According to DFT-r2SCAN, Ba4Ni3CoS8 in Amm2 has a largest spin moment within a sphere of 2.16 μB.